Simulation summary

Hf4Ni3Pd9 (space group P-6m2); r2SCAN; elastic shear modulus: 91 GPa; modulus of elasticity: 236 GPa